First-principles data

| crystal | symmetry | system | theory | remark | result |
|---|---|---|---|---|---|
| 2H-tungsten diselenide | - | Ta_{W} | r²SCAN+rVV10 with HSE06 band edges | a further charge may be stable; this method missed its lab check | most positive stable charge state 0.00 e; lower limit of the stable charge states -1 e |
| a 5-atom Rh cluster on Ru(0001) | - | lowest heaped or upright form | r²SCAN+rVV10 | - | r_min(Rh-Rh) within the cluster 2.45 Å; distance to the nearest surface Ru atom 2.47 Å; sum of the Bader charges of the cluster atoms -0.46 e; μ_spin(cluster), Hirshfeld 0.0 Bohr magnetons; cluster/support interaction energy with the isolated cluster kept at its adsorbed geometry (positive for attraction) 13.18 eV |
| CF3C(O)2CHCO adsorbed on Cu(111) | - | - | rev-vdW-DF2 | this method missed its lab check | formation energy relative to H₂O(g), CH₄(g), HF(g) and H₂(g) 8.28 eV |
| OH-terminated amorphous Al₂O₃ (7.2 OH nm⁻²) | - | reaction [C4H9O3P]H* + HfCl4 → [C4H9O3P]HfCl3* + HCl at a full inhibitor layer of butylphosphonic acid (bound by BuPO3H2 + OH* → PC4H10O3* + H2O; 5.4 per nm²), supercell area of 1.11 nm² | optB88-vdW//r²SCAN+rVV10 | not checked against measurements; from a constrained structure, not a true saddle; one patch of a glass that a learned potential made; the reference layer relaxed to a lower form; the slab has a lower form; the top may be a constrained point on the way into the layer | energy of the transition state with respect to the separated reactants 0.17 eV |
| the gas-phase dissociation ReO2(NMe2) → ReO(NMe2) + O | - | - | B2GP-PLYP-D3(BJ)//ωB97X-D3(BJ) | not checked against measurements | 0 K bond dissociation energy 7.52 eV |
| 4H-silicon carbide | - | (Ti_{Si} + V_{C}) complex, 4H polytype, charge -1, spin 1/2, on the hexagonal site of C and the quasi-cubic site of Si, about Cs symmetry, nucleus: C with 4 Si at 1.88 to 1.93 Å, 3.42 Å from the atom with the most spin, mean of 2 alike | PBEsol on HSE06 geometries | - | isotropic ¹³C hyperfine coupling constant 42.7 MHz; b(¹³C) (where A∥ = a + 2b) 5.54 MHz; site spin magnetisation (Voronoi-cell integration) 0.064 electrons |
| Ge-doped polar orthorhombic (Pca2_1) ZrO₂ with Ge on 6.25% of the cation sites and uncompensated vacancies on 3.12% of the O sites | - | 0 GPa, one Zr₃₀Ge₂O₆₂ quasirandom supercell, spatially uniform +P to −P switching, cross-plane oxygen motion through Pbcm | HSE06 on r²SCAN+rVV10 geometries | not checked against measurements | ferroelectric switching barrier 151.6 meV per formula unit |
| elementary step AlH₂(N(CH₃)₃)* → AlH₂* + N(CH₃)₃* over the Al/Rh-terminated RhAl(110) slab | - | - | harmonic transition-state theory on rev-vdW-DF2 | this method missed its lab check on barriers | log10(k_f/s⁻¹) at 200 °C 5.7; log10(k_f/s⁻¹) at 300 °C 7.1; log10(k_f/s⁻¹) at 400 °C 8.1; log10 of the backward rate constant in site⁻¹ s⁻¹ at 300 °C and unit coverages 8.5 |
| gas-phase dissociation GaMe3(CO) → GaMe2(CO) + CH3 | - | - | r²SCAN-D4//ωB97X-D3(BJ) | not checked against measurements | 0 K bond dissociation energy 2.49 eV |
| amorphous InGaZnO₄ with a surface OH concentration of 6.9 per nm² | - | reaction O-AlMeCl* + H2O → O-AlCl(OH)* + CH4 (co-reactant's ligand exchange; following O-H* + AlMe2Cl → O-AlMeCl* + CH4; the grafted Al is bonded to one O and one OH of the surface), surface supercell of 1.16 nm² | r²SCAN+rVV10 | not checked against measurements; one patch of a glass that a learned potential made | E_ads before reaction (negative = bound) -0.95 eV |
| (111)-oriented CoSi₂ with a bare surface ending in the atomic planes Si, Co, Si | - | O atom (in OH; bonded to H, and to Si of the surface) of reacted acetic acid (split into C2H3O (on Co and Si) and OH (on Si)), surface coverage 0.91 nm⁻² | PBEsol ΔSCF on r²SCAN+rVV10 geometries | its lab check passed, but had no case like this; other products may be lower | Fermi-referenced O 1s XPS binding energy calibrated to a single measured peak 531.29 eV |
| ZrBi2 | Pnnm | r2SCAN structure, axes c < a < b | r²SCAN+SOC | without dispersion, so weakly bound layers or chains may lie too far apart | average Fermi velocity 3.01 ×10⁵ m/s |
| one-OH-one-H-per-dimer Si(100)-(2×1) with all OH on the same side of the row | - | etch step (*Si)2(*SiH)Si(OH) + HCl(g) → (*Si)(*SiH)SiCl(OH) + *SiH (HCl breaking the Si-Si back bond), cell area 1.18 nm² | HSE06-D3(BJ)//r²SCAN+rVV10 | not checked against measurements | E_ads before reaction (negative = bound) -0.54 eV; reaction energy relative to the separated reactants -0.41 eV; reaction energy from the separated reactants to the product, at the best site found -0.51 eV |
| amorphous In-Ga oxide (In:Ga = 1:1) | - | In atom (bonded to 5 O; 2.97 Å from the defect) at interstitial H (charge -1; as a hydroxyl; nearest metals In at 2.7 Å, In at 2.7 Å, Ga at 2.9 Å, In at 3.0 Å and In at 3.0 Å) | r2SCAN | such values missed their lab check, which had only other elements; a learned potential made the glass; metals trap two of the electrons, and in HSE06 such forms are almost never as stable as charge +1 | ¹¹⁵In C_Q 289 MHz; asymmetry η_Q of the quadrupole coupling tensor 0.58 |
| bare TiN(100) | - | reaction [C4H9S]* + MoOF4 → F* + [C4H9S]MoOF3* at a full inhibitor layer of butanethiol (bound by BuSH → C4H9S* + ½ H2; 5.6 per nm²), less one molecule per cell,, 1.78 nm² cell, gas at 10 Pa | transition-state theory on optB88-vdW//r²SCAN+rVV10 | not checked against measurements; from a constrained structure, not a true saddle; the adsorbed precursor is ionized, so this holds only at about one per cell; the rate leaves out the wait in a deeper state, so may be far too fast; the reference layer relaxed to a lower form; the top may be a constrained point on the way into the layer; with estimated vibrations | lg(k/s⁻¹) for the reaction starting from the adsorbed state, 400 °C 8.2 |
| cyclo[CCCHCHCHCH](ads) → CCHCHCHCHC(ads) on Mo(110) | - | - | rev-vdW-DF2 | not checked against measurements | reaction energy at infinite separation of the adsorbed species -0.53 eV |